{"compound": "dissociation of adsorbed N₂H₄ into adsorbed NH₂NH and H on F-precovered Mo(110) (7.1 F atoms per nm²)", "system": "slab cell with a surface area of 1.12 nm²", "method": "harmonic transition-state theory on rev-vdW-DF2", "remark": "this method missed its lab check on clean surfaces' barriers; the layer rearranges into a higher form than its reference, and a lower one may exist; any barrier to entering the layer is left out", "log10 γ (reaction probability per gas-phase collision with the surface, no blocking by the layer, 300 °C)": 0.0}
{"compound": "reaction Rh(acac)(cod)* → Rh(cyclo[CH2CH2CHCHCH2CHCHCH])(acac)* + H* on Rh(111) precovered with 2.5 CH3 per nm²", "system": "1.57 nm² cell, acac: acetylacetonate, cod: 1,5-cyclooctadiene", "method": "harmonic transition-state theory on r²SCAN+rVV10//rev-vdW-DF2", "remark": "the same calculation in rev-vdW-DF2 missed its lab check on clean surfaces' barriers; the search may have missed a lower arrangement of the layer; any barrier to entering the layer is left out; the slab's lower magnetic state isn't used; may be too fast, as any rise to the separated fragments isn't counted", "log10 γ (reaction probability per gas-phase collision with the surface, no blocking by the layer, 300 °C)": 0.0}
{"compound": "dissociation of adsorbed SiH₄ into adsorbed SiH₃ and H on Si-precovered Ru(0001) (11.8 Si atoms per nm²)", "system": "slab cell with a surface area of 1.02 nm²", "method": "harmonic transition-state theory on optB88-vdW//rev-vdW-DF2", "remark": "the same calculation in rev-vdW-DF2 missed its lab check on clean surfaces' barriers; the layer has a lower arrangement that the search missed", "log10 of the fraction of gas-phase collisions with the surface that lead to reaction at 300 °C": -2.3}
{"compound": "O₂* dissociation to 2 O* on the Ir(111) surface covered with 1.9 EtCp per nm²", "system": "slab cell with a surface area of 1.61 nm²", "method": "harmonic transition-state theory on optB88-vdW//rev-vdW-DF2", "remark": "the same calculation in rev-vdW-DF2 missed its lab check on clean surfaces' barriers; any barrier to entering the layer is left out", "log10 γ (reaction probability per gas-phase collision with the surface, no blocking by the layer, 300 °C)": 0.0}